Calculated properties

Compound & Case & Functional & Remark & Charge state stable throughout the band gap of amorphous InGaZn4O7 [e] \\
\hline
an O vacancy near the interface of amorphous HfO2 on amorphous InGaZn4O7 & 0.1 Å into the amorphous InGaZn4O7 from interface 2 & TASK & one site in one model; shallow levels aren't counted; a lower structure may be missing & 2 \\
Al_Zn + H near the interface of amorphous Al2O3 on amorphous InGaZn4O7 & 0.1 Å into the a-InGaZn4O7 from interface 1 & TASK & one site in one model; shallow levels aren't counted; the passivant doesn't stay bonded at the defect; its depth differs with its charge & 2 \\